[rev-vdW-DF2] adlayer of Cp on Al/Cu-terminated θ-CuAl2(101), 1.88 nm² cell (remark: lies above a mixture of thinner and denser layers in rev-vdW-DF2): work function (2.7 per nm²) = 4.09 eV, mean Bader charge per adsorbate (2.7 per nm²) = -0.64 e
[rev-vdW-DF2] elementary step SiClI* → SiCl* + I* on the Si-terminated (210) surface of HfSi (cell with b < c < a): Si-I distance in the transition state (breaking bond) = 3.33 Å, magnitude of the transition state's imaginary frequency (rigid slab) = 95 cm-1, net Bader charge on the adsorbate in the transition state = -0.85 e, zero-point correction to the forward barrier = -0.01 eV
[harmonic transition-state theory on rev-vdW-DF2] bond-breaking step RhCl3* → RhCl2* + Cl* on silicon-precovered rhodium (111), 9.9 Si nm⁻², 1.01 nm² cell (remark: this method missed its lab check on clean surfaces' barriers; may be too fast, as any rise to the separated fragments isn't counted): log10 of the reaction probability per collision from the gas (300 °C) = 0.0
[HSE06 hybrid DFT] zircon-type HfSiO4, (v_Hf + P_Si) complex, charge 0, spin 1/2, about C1 symmetry, nucleus: Si with 4 O at 1.61 to 1.70 Å, 1.7 Å from the atom with the most spin (remark: this charge is never the stable one; the isotropic part lacks core polarization): isotropic ²⁹Si hyperfine coupling a = 32.9 MHz, axial ²⁹Si hyperfine coupling b (A∥ = a + 2b) = -0.99 MHz
[PBEsol ΔSCF on r2SCAN geometries] rock-salt MgO, (v_O + B_Mg) complex, charge +1, atom: Mg with 5 O at 2.01 to 2.15 Å and 1 B at 2.37 Å, 2.2 Å from the defect (remark: such values missed their lab check, which had only other elements; the frozen core may make Mg's shifts 10 to 20% too large): core-level Mg 2p binding-energy shift (relative to the perfect crystal) = 0.50 eV
[r2SCAN + harmonic transition-state theory] Si dangling bond backed by two Si and one Ge near the SiO2/Si0.75Ge0.25(110) interface, with the Si0.75Ge0.25 strained to Si, 0.8 Å into the Si0.75Ge0.25 from interface 2, total charge 0, reaction: Si• + H2O → Si-OH + H (remark: one path at one site in one model; the bonds that change differ from those named; the released atom ends up bonded, not free; only H's modes are counted; no tunnelling; not checked against measurements): kinetic isotope effect on the reverse rate, hydrogen over deuterium (at 125 °C) = 2.0, kinetic isotope effect on the reverse rate, hydrogen over deuterium (at 400 °C) = 1.6
[rev-vdW-DF2] the reaction Mo(N(CH3)2)4(g) + NH3(g) → MoN(s) + 4 CH3NCH2(g) + 7/2 H2(g) (remark: this method missed its lab check, putting depositions too far uphill): electronic reaction energy = 2.93 eV, reaction free energy with each gas at 1 bar (200 °C) = -1.68 eV, reaction free energy with each gas at 1 bar (300 °C) = -2.44 eV, reaction free energy with each gas at 1 bar (400 °C) = -3.20 eV
[rev-vdW-DF2] solid Ru(C11H17)(C7H5F6) (C11H17 has SMILES CCc1c(C)c(C)[c-](C)c1C, C7H5F6 has SMILES C=C(C=C([CH2-])C(F)(F)F)C(F)(F)F), molecular crystal, space group P21, 2 formula units per primitive cell (remark: this method missed its lab check on differences between like compounds; probably too high, as the crystal has no thermal expansion or disorder): sublimation entropy at 298 K and 1 bar = 209 J/(mol K)
[r2SCAN on HSE06 geometries] m-ZrO2, (v_O + Mg_Zr) complex, charge +1, spin 1/2, on the O site with 3 Zr at a mean 2.09 Å, about C1 symmetry, nucleus: Zr with 7 O at 2.05 to 2.31 Å, 2.31 Å from the atom with the most spin (remark: this charge is never the stable one; the isotropic part lacks core polarization; in a test radical the isotropic part was over 25% off the all-electron value): axial ⁹¹Zr hyperfine coupling b (A∥ = a + 2b) = -0.46 MHz
[HSE06 on r2SCAN geometries] a-Ga-Zn-O (cation ratio Ga:Zn = 1:1), O atom (bonded to 1 Ga and 2 Zn; 3.11 Å from the defect) at an O vacancy holding one H (charge -1; as H on metal; the missing O was bonded to 2 Ga and 1 Zn; nearest metals Ga at 1.8 Å, Ga at 1.8 Å, Zn at 2.4 Å, Zn at 3.0 Å and Zn at 3.3 Å) (remark: such values missed their lab check; a learned potential made the glass; metals trap two of the electrons): quadrupole coupling C_Q of ¹⁷O = 3.95 MHz
[r2SCAN ΔSCF on r2SCAN+rVV10 geometries] hydroxylated monoclinic HfO2(-111), with 2.3 terminal OH and 2.3 bridging OH per nm², W atom (in C12H30N4W; bonded to 4 N, and to 2 O of the surface) of reacted W(NtBu)2(NMe2)2 (turned into C12H31N4OW (with OH from the slab, on Hf and O)), coverage 0.57 per nm² (remark: its lab check passed, but had no case like this; its calibration, in a metal, may not carry over; other products may be lower; less sure for a transition metal in a compound): core-level W 4f7/2 binding energy (from the vacuum level of the adsorbate-free surface, calibrated to one measured line) = 38.53 eV
[G0W0@ωB97X-D3(BJ)//ωB97X-D3(BJ)] gaseous InMe2(NC4H8), name: dimethyl(pyrrolidino)indium (remark: not checked against measurements): binding energy of occupied level 8 (counted from the highest, with levels of like energy grouped) = 13.7 eV, binding energy of occupied level 9 (counted from the highest, with levels of like energy grouped) = 14.5 eV, binding energy of occupied level 10 (counted from the highest, with levels of like energy grouped) = 15.6 eV, binding energy of occupied level 11 (counted from the highest, with levels of like energy grouped) = 16.3 eV, binding energy of occupied level 12 (counted from the highest, with levels of like energy grouped) = 18.6 eV, binding energy of occupied level 13 (counted from the highest, with levels of like energy grouped) = 18.8 eV
[DFT (PBEsol)] 4 Zn atoms clustered on an α-cristobalite SiO2(101) surface having 4.9 single surface hydroxyls (one OH per Si) per nm², unreacted with the surface (remark: the same calculation in r2SCAN+rVV10 missed its lab check; the flat form isn't level): energy of the heaped or upright form less the flat-lying form = -0.76 eV
[r2SCAN+rVV10] perovskite SrTiO3 with 2 Na for Sr and 2 Ta for Ti in 8 formula units, one quasi-random cell, stress-free, space group Cm, pseudocubic axes a ≤ b ≤ c (remark: not checked against measurements): lattice constant a = 3.899 Å, lattice constant b = 3.910 Å, lattice constant c = 3.910 Å, volume per formula unit = 59.59 Å³, mean bond angle at the anions that join octahedra = 167.4 degrees, largest deviation of a cell angle from 90° = 0.2 degrees
[PBE0-D3(BJ) on r2SCAN+rVV10 geometries] glassy ZrSiO4, one Ne atom, at one cell's bottleneck, in a ring of 2 Zr, 3 Si and 5 O atoms, centred 1.86 Å from the nearest atom of the undisturbed glass, closest contact Ne to O 2.29 Å (remark: not checked against measurements; a learned potential made the glass): barrier to permeation (highest point of the easiest path through the glass, relative to the free gas) = 1.25 eV, barrier to diffusion (highest point of the easiest path through the glass, relative to the lowest site) = 1.20 eV
[r2SCAN meta-GGA] a-In-Zn-O (cation ratio In:Zn = 5:1), O atom (bonded to 2 In and 2 Zn; 2.55 Å from the defect) at interstitial H (charge +1; as a hydroxyl; nearest metals Zn at 2.5 Å, In at 2.6 Å, In at 2.6 Å, In at 3.0 Å and Zn at 3.2 Å) (remark: not checked against measurements; a learned potential made the glass; without the cell's charged background, about 0.2 eV higher per unit of positive charge; with the core hole its sign may differ): initial-state O 1s binding-energy shift (relative to its element's mean in the defect-free film) = 0.14 eV, initial-state O 1s binding-energy shift (relative to the same atom without the defect) = 0.05 eV
[HSE06 on r2SCAN geometries] amorphous multicomponent oxide with In, Ga and Zn cations in a mole ratio of 1:3:6, O atom (bonded to 4 Zn; 2.93 Å from the defect) at an O vacancy with one H 2.9 Å away (charge -1; as H on metal; the missing O was bonded to 1 Ga and 2 Zn; the metals nearest to the vacant site are Ga at 1.5 Å, Zn at 1.7 Å, Zn at 1.8 Å, Zn at 2.7 Å and Ga at 3.3 Å) (remark: such values missed their lab check; a learned potential made the glass; metals trap two of the electrons, and in HSE06 such forms are almost never as stable as charge +1): quadrupole coupling C_Q of ¹⁷O = 2.46 MHz
[rev-vdW-DF2 on r2SCAN+rVV10 geometries] glassy InGaZnO4, reaction In-O + NH3 → In-NH2 + H-O of one molecule with one In-O bond, at one 2.12 Å bond picked for a low transition state, with the attacked In bonded to 6 O, and the leaving O to 1 Zn and 2 In at angles of 116° and 138° to the bond (remark: barely checked against measurements; a learned potential made the glass; other bonds change too; probably about 0.2 eV too low, to judge by coupled cluster on molecules; the search is unsure in glasses with a metal; includes the molecule's move from another atom, where it may react more easily): activation barrier (from the molecule's lowest state beside the bond) = 0.53 eV
[HSE06 on r2SCAN geometries] Fd-3m diamond doped to a level of 2.8×10²¹/cm³ by replacing 1.56% of its C with Ga, periodic array of neutral dopants, at the undoped r2SCAN lattice, no spin-orbit coupling (remark: not checked against measurements; unreliable, as the coarse k-mesh may polarize the carriers falsely; its carriers are neither clearly free nor bound): spin splitting of the conduction band edge (minority minus majority) = 0.014 eV
[r2SCAN+rVV10] AlN (wurtzite), Ca content 8.33% and Zr content 8.33% of cation sites, (0001) film at -3% biaxial strain, one quasi-random Al40Ca4Zr4N48 cell, uniform polarization reversal through the layered hexagonal structure: volume per cation site (at the transition state) = 20.88 Å³, c/a ratio (at the transition state) = 1.602, calculated band gap (at the transition state) = 2.75 eV
[RPBE//rev-vdW-DF2] reaction MoCp2Cl2(g) + 2/3 BH3(g) → Mo(s) + 2 CpH(g) + 2/3 BCl3(g) (remark: this method missed its lab check, putting depositions too far uphill): electronic reaction energy = -0.98 eV, reaction free energy with each gas at 1 bar (200 °C) = -1.87 eV, reaction free energy with each gas at 1 bar (300 °C) = -2.05 eV, reaction free energy with each gas at 1 bar (400 °C) = -2.23 eV
[LAK on r2SCAN geometries] InN (P63mc) with Sn on 6.25% of the In sites (2.0×10²¹ cm⁻³), periodic array of neutral dopants, at the undoped r2SCAN lattice, no spin-orbit coupling (remark: the same calculation in HSE06 missed its lab check): calculated change in the band gap (undoped host with as many electrons in jellium) = -0.041 eV, rise of the absorption edge (undoped host with as many electrons in jellium) = 2.250 eV, optical effective mass (undoped host with as many electrons in jellium) = 0.556 m_e, unscreened plasma energy (undoped host with as many electrons in jellium) = 2.23 eV
[r2SCAN meta-GGA] F at the Σ3 (112)[1-10] symmetric tilt grain boundary in fcc Ir, substituting for Ir, 5.52 solute atoms per nm²: shortest F-Ir distance = 2.12 Å, Bader charge of the F solute = -0.63 e, expansion normal to the boundary, relative to the clean one = -0.03 Å
[HSE06+rVV10 on r2SCAN+rVV10 geometries] Na adatom on freestanding 1H-MoS2 (monolayer, ε = 6% biaxial tension) with one S vacancy on each side, nearest to each other (remark: not checked against measurements; the highest hop lies on one face, not in the crossing): barrier to pass through the sheet from where it lands = 0.33 eV